Q: What does GGA-PBEsol give for a sheet of Ge2Sb2S5?
A: The CBM depth below vacuum is 4.9 eV.

Q: What does GGA-PBE give for a 2D sheet of WS<sub>2</sub> (in-plane strain: +1%, biaxial)?
A: The CBM depth below vacuum is 4.1 eV.

Q: What does GGA-PBEsol give for a 2D sheet of SnSSe (remark: doubtful)?
A: The CBM depth below vacuum is 5.3 eV.

Q: What does HSE06@PBE give for a sheet of GeBiSbTe4 (+3% uniaxial strain along a shortest lattice vector) (remark: doubtful)?
A: The CBM depth below vacuum is 4.2 eV.

Task: estimate the WC result for a 2D sheet of PbSe (remark: doubtful).
Answer: CBM depth below vacuum 4.5 eV

Task: estimate the GGA-PBE result for a 2D sheet of Hf<sub>3</sub>TiS<sub>8</sub> (in-plane strain: -1%, biaxial).
Answer: CBM depth below vacuum 5.6 eV

Q: What does GGA-PBEsol give for a 2D sheet of Hf<sub>3</sub>TiSSe<sub>7</sub> (in-plane strain: +4%, biaxial)?
A: The CBM depth below vacuum is 5.4 eV.

Q: What does PBE0@PBE give for a sheet of GaS (+3% uniaxial strain in its plane, at right angles to a shortest lattice vector)?
A: The CBM depth below vacuum is 3.5 eV.